Calculated properties

[scalar-relativistic MP2] an isolated pair of neutral Ar and Os atoms, lowest electronic state found, relative to the separate atoms (remark: not checked against measurements; lacks spin-orbit coupling, which matters here): energy relative to the separated atoms at R = 2.8 Å = 0.253 eV, energy relative to the separated atoms at R = 3 Å = 0.129 eV, energy relative to the separated atoms at R = 3.25 Å = 0.039 eV
[scalar-relativistic CCSD(T)] an isolated pair of neutral Ar and I atoms, lowest electronic state found, relative to the separate atoms (remark: not checked against measurements): energy relative to the separated atoms at R = 0.9 Å = 261.1 eV, energy relative to the separated atoms at R = 1 Å = 180.3 eV, energy relative to the separated atoms at R = 1.1 Å = 125.9 eV, energy relative to the separated atoms at R = 1.2 Å = 87.51 eV, energy relative to the separated atoms at R = 1.3 Å = 60.33 eV, energy relative to the separated atoms at R = 1.4 Å = 41.81 eV
[scalar-relativistic r2SCAN] isolated neutral Si–Ru diatomic system, lowest electronic state found, relative to the separated-atom limit (remark: not checked against measurements): energy relative to the separated atoms at R = 1.8 Å = -2.746 eV, energy relative to the separated atoms at R = 2 Å = -3.960 eV
[scalar-relativistic ωB97M-V] isolated neutral Ga–Rh diatomic system, lowest electronic state found, relative to the separated-atom limit (remark: not checked against measurements): energy relative to the separated atoms at R = 1.3 Å = 35.28 eV, energy relative to the separated atoms at R = 1.4 Å = 20.65 eV, energy relative to the separated atoms at R = 1.5 Å = 11.42 eV, energy relative to the separated atoms at R = 1.6 Å = 5.600 eV, energy relative to the separated atoms at R = 1.8 Å = -0.222 eV, energy relative to the separated atoms at R = 2 Å = -2.168 eV
[scalar-relativistic r2SCAN] isolated neutral Al–Hf diatomic system, lowest electronic state found, relative to the separated-atom limit (remark: not checked against measurements; lacks spin-orbit coupling, which matters here): energy relative to the separated atoms at R = 0.9 Å = 173.3 eV, energy relative to the separated atoms at R = 1 Å = 113.5 eV, energy relative to the separated atoms at R = 1.1 Å = 74.54 eV, energy relative to the separated atoms at R = 1.2 Å = 48.65 eV, energy relative to the separated atoms at R = 1.3 Å = 31.88 eV, energy relative to the separated atoms at R = 1.4 Å = 20.91 eV
[scalar-relativistic MP2] isolated neutral Mn–Tc diatomic system, lowest electronic state found, relative to the separated-atom limit (remark: not checked against measurements; less sure, as one determinant describes the pair poorly): energy relative to the separated atoms at R = 1.6 Å = 3.454 eV, energy relative to the separated atoms at R = 1.8 Å = 2.732 eV, energy relative to the separated atoms at R = 2 Å = 1.398 eV
[scalar-relativistic MP2] isolated neutral Na–Ga diatomic system, lowest electronic state found, relative to the separated-atom limit (remark: not checked against measurements): energy relative to the separated atoms at R = 0.45 Å = 927.7 eV, energy relative to the separated atoms at R = 0.5 Å = 683.3 eV, energy relative to the separated atoms at R = 0.6 Å = 396.6 eV, energy relative to the separated atoms at R = 0.7 Å = 243.8 eV, energy relative to the separated atoms at R = 0.8 Å = 147.3 eV, energy relative to the separated atoms at R = 0.9 Å = 88.88 eV
[scalar-relativistic PBE0] isolated neutral B–Hf diatomic system, lowest electronic state found, relative to the separated-atom limit (remark: not checked against measurements; lacks spin-orbit coupling, which matters here): energy relative to the separated atoms at R = 0.7 Å = 184.6 eV, energy relative to the separated atoms at R = 0.8 Å = 109.4 eV, energy relative to the separated atoms at R = 0.9 Å = 64.68 eV, energy relative to the separated atoms at R = 1 Å = 38.40 eV, energy relative to the separated atoms at R = 1.1 Å = 23.03 eV, energy relative to the separated atoms at R = 1.2 Å = 13.76 eV
[scalar-relativistic r2SCAN] isolated neutral Si–K diatomic system, lowest electronic state found, relative to the separated-atom limit (remark: not checked against measurements): energy relative to the separated atoms at R = 1.6 Å = 7.768 eV, energy relative to the separated atoms at R = 1.8 Å = 3.864 eV, energy relative to the separated atoms at R = 2 Å = 1.869 eV, energy relative to the separated atoms at R = 2.2 Å = 0.280 eV, energy relative to the separated atoms at R = 2.4 Å = -0.794 eV, energy relative to the separated atoms at R = 2.6 Å = -1.394 eV
[scalar-relativistic r2SCAN] an isolated pair of neutral Fe and Re atoms, lowest electronic state found, relative to the separate atoms (remark: not checked against measurements; lacks spin-orbit coupling, which matters here): energy relative to the separated atoms at R = 1 Å = 128.2 eV, energy relative to the separated atoms at R = 1.1 Å = 74.36 eV, energy relative to the separated atoms at R = 1.2 Å = 42.15 eV, energy relative to the separated atoms at R = 1.3 Å = 23.05 eV, energy relative to the separated atoms at R = 1.4 Å = 11.92 eV, energy relative to the separated atoms at R = 1.5 Å = 5.595 eV
[scalar-relativistic ωB97M-V] isolated neutral Ga–In diatomic system, lowest electronic state found, relative to the separated-atom limit (remark: not checked against measurements): energy relative to the separated atoms at R = 2.2 Å = -0.195 eV, energy relative to the separated atoms at R = 2.4 Å = -0.784 eV
[scalar-relativistic MP2] isolated neutral F–Ti diatomic system, lowest electronic state found, relative to the separated-atom limit (remark: not checked against measurements): energy relative to the separated atoms at R = 0.4 Å = 881.3 eV, energy relative to the separated atoms at R = 0.45 Å = 645.8 eV, energy relative to the separated atoms at R = 0.5 Å = 470.0 eV, energy relative to the separated atoms at R = 0.6 Å = 247.8 eV, energy relative to the separated atoms at R = 0.7 Å = 135.9 eV, energy relative to the separated atoms at R = 0.8 Å = 77.90 eV
[scalar-relativistic Hartree-Fock] isolated neutral Ca–Rh diatomic system, lowest electronic state found, relative to the separated-atom limit (remark: not checked against measurements): energy relative to the separated atoms at R = 1.2 Å = 45.95 eV, energy relative to the separated atoms at R = 1.3 Å = 29.24 eV, energy relative to the separated atoms at R = 1.4 Å = 18.61 eV, energy relative to the separated atoms at R = 1.5 Å = 12.00 eV, energy relative to the separated atoms at R = 1.6 Å = 7.990 eV, energy relative to the separated atoms at R = 1.8 Å = 4.082 eV
[scalar-relativistic CCSD(T)] isolated neutral Ti–Ni diatomic system, lowest electronic state found, relative to the separated-atom limit (remark: not checked against measurements): energy relative to the separated atoms at R = 1.2 Å = 19.91 eV, energy relative to the separated atoms at R = 1.3 Å = 10.51 eV, energy relative to the separated atoms at R = 1.4 Å = 5.045 eV, energy relative to the separated atoms at R = 1.5 Å = 2.230 eV, energy relative to the separated atoms at R = 1.6 Å = 0.135 eV
[scalar-relativistic MP2] isolated neutral N–Cd diatomic system, lowest electronic state found, relative to the separated-atom limit (remark: not checked against measurements): energy relative to the separated atoms at R = 1.6 Å = 2.983 eV, energy relative to the separated atoms at R = 1.8 Å = 1.520 eV, energy relative to the separated atoms at R = 2 Å = 0.619 eV, energy relative to the separated atoms at R = 2.2 Å = 0.347 eV
[scalar-relativistic r2SCAN] isolated neutral Sc–Fe diatomic system, lowest electronic state found, relative to the separated-atom limit (remark: not checked against measurements): energy relative to the separated atoms at R = 1.8 Å = -2.214 eV
[scalar-relativistic ωB97M-V] isolated neutral Ca–In diatomic system, lowest electronic state found, relative to the separated-atom limit (remark: not checked against measurements): energy relative to the separated atoms at R = 0.6 Å = 1000.1 eV, energy relative to the separated atoms at R = 0.7 Å = 581.9 eV, energy relative to the separated atoms at R = 0.8 Å = 353.9 eV, energy relative to the separated atoms at R = 0.9 Å = 226.9 eV, energy relative to the separated atoms at R = 1 Å = 151.4 eV, energy relative to the separated atoms at R = 1.1 Å = 103.7 eV
[scalar-relativistic CCSD(T)] an isolated pair of neutral H and P atoms, lowest electronic state found, relative to the separate atoms (remark: not checked against measurements): energy relative to the separated atoms at R = 0.6 Å = 35.04 eV, energy relative to the separated atoms at R = 0.7 Å = 19.65 eV, energy relative to the separated atoms at R = 0.8 Å = 10.14 eV, energy relative to the separated atoms at R = 0.9 Å = 4.327 eV, energy relative to the separated atoms at R = 1 Å = 0.820 eV, energy relative to the separated atoms at R = 1.1 Å = -1.232 eV
[scalar-relativistic r2SCAN] an isolated pair of neutral Be and Cd atoms, lowest electronic state found, relative to the separate atoms (remark: not checked against measurements): energy relative to the separated atoms at R = 1.5 Å = 6.118 eV, energy relative to the separated atoms at R = 1.6 Å = 4.337 eV, energy relative to the separated atoms at R = 1.8 Å = 2.229 eV, energy relative to the separated atoms at R = 2 Å = 0.967 eV, energy relative to the separated atoms at R = 2.2 Å = 0.314 eV, energy relative to the separated atoms at R = 2.4 Å = 0.006 eV
[scalar-relativistic PBE0] homonuclear pair of neutral barium atoms in isolation, lowest electronic state found, relative to the separated-atom limit (remark: not checked against measurements): energy relative to the separated atoms at R = 2.4 Å = 3.113 eV, energy relative to the separated atoms at R = 2.6 Å = 1.476 eV, energy relative to the separated atoms at R = 2.8 Å = 0.700 eV, energy relative to the separated atoms at R = 3 Å = 0.314 eV, energy relative to the separated atoms at R = 3.25 Å = 0.071 eV
[scalar-relativistic r2SCAN] isolated neutral He–Re diatomic system, lowest electronic state found, relative to the separated-atom limit (remark: not checked against measurements; lacks spin-orbit coupling, which matters here): energy relative to the separated atoms at R = 1.2 Å = 8.462 eV, energy relative to the separated atoms at R = 1.3 Å = 5.742 eV, energy relative to the separated atoms at R = 1.4 Å = 4.169 eV, energy relative to the separated atoms at R = 1.5 Å = 3.228 eV, energy relative to the separated atoms at R = 1.6 Å = 2.342 eV, energy relative to the separated atoms at R = 1.8 Å = 1.341 eV
[scalar-relativistic CCSD(T)] isolated neutral C–Sn diatomic system, lowest electronic state found, relative to the separated-atom limit (remark: not checked against measurements): energy relative to the separated atoms at R = 1 Å = 49.15 eV, energy relative to the separated atoms at R = 1.1 Å = 30.68 eV, energy relative to the separated atoms at R = 1.2 Å = 18.54 eV, energy relative to the separated atoms at R = 1.3 Å = 10.44 eV, energy relative to the separated atoms at R = 1.4 Å = 5.099 eV, energy relative to the separated atoms at R = 1.5 Å = 1.675 eV
[scalar-relativistic Hartree-Fock] isolated neutral V–Mn diatomic system, lowest electronic state found, relative to the separated-atom limit (remark: not checked against measurements): energy relative to the separated atoms at R = 0.5 Å = 1055.6 eV, energy relative to the separated atoms at R = 0.6 Å = 534.7 eV, energy relative to the separated atoms at R = 0.7 Å = 282.6 eV, energy relative to the separated atoms at R = 0.8 Å = 158.7 eV, energy relative to the separated atoms at R = 0.9 Å = 94.41 eV, energy relative to the separated atoms at R = 1 Å = 58.61 eV
[scalar-relativistic MP2] isolated neutral He–S diatomic system, lowest electronic state found, relative to the separated-atom limit (remark: not checked against measurements): energy relative to the separated atoms at R = 2 Å = 0.585 eV, energy relative to the separated atoms at R = 2.2 Å = 0.288 eV, energy relative to the separated atoms at R = 2.4 Å = 0.136 eV, energy relative to the separated atoms at R = 2.6 Å = 0.060 eV, energy relative to the separated atoms at R = 2.8 Å = 0.023 eV